Simulation summary

crystal	space group	system	functional	DOS within ~0.2 eV of E$_{F}$ [states/eV per atom]
ZrTaSeTe3	P3m1	+0.5% biaxial strain in the (0001) plane	DFT (LDA)	0.532